| Formula | Symmetry | Method | Result |
|---|---|---|---|
| BiPtSe | P2<sub>1</sub>3 | r2SCAN+rVV10 | shear modulus G 37 GPa; Young's modulus E 101 GPa |
| (0001)-oriented MgAl<sub>10</sub>O<sub>16</sub> surface | R3m | r2SCAN meta-GGA | surface formation energy 1.29 J m⁻² |
| Ta<sub>3</sub>Mo | Fm-3m | r2SCAN meta-GGA | average volume per atom 17.3 Å³/atom |
| SbSiTe₃ | R3̄ | HSE06 hybrid DFT | average volume per atom 34.9 Å³/atom |